DFT results

compound  case  theory  remark  length of the new F-Mg bond in the product [Å]  length of the new Si-O bond in the product [Å]
clean MgO(100)  ligand transfer O* + SiF4 → O-SiF3* + F*, which hands F to a top Mg atom (originally bonded to 5 O), surface unit cell of 1.41 nm²  r2SCAN+rVV10  includes a rearrangement of the surface  2.02  1.58